Computed values

Calculations on Mn1 O8 V3 Zn2 (space group R-3m) (+0.75% (0001) biaxial strain) with BEEF-vdW yield a magnetic moment per atom of 0.71 μB per atom.

Calculations on Mn3 Mo1 Nb2 (space group R-3m) with DFT (PBEsol) yield a magnetic moment per atom of 0.50 μB per atom.

Calculations on Co1 Cr2 (space group Fd-3m) (same cell size and shape as Cr2Ru) with OFR2 yield a magnetic moment per atom of 0.27 μB per atom.

Calculations on Cr1 S1 (space group P6_3/mmc) with MS-PBEl (remark: not the ground state) yield a magnetic moment per atom of 1.97 μB per atom.